First-principles data

TaV (Pm3̄m, cubic) was studied in WC (remark: doubtful: it includes the strain energy of another functional's geometry), where its enthalpy of mixing ΔH_mix with respect to pure Im3̄m vanadium and Im3̄m tantalum equals 25.54 meV atom⁻¹.